Simulation summary

PBEsol+DMFT predicts that manganese aluminum [No. 123] has a largest lasting moment of a d shell in the paramagnet of 2.258 μB and a largest instantaneous moment of a d shell of 2.756 μB.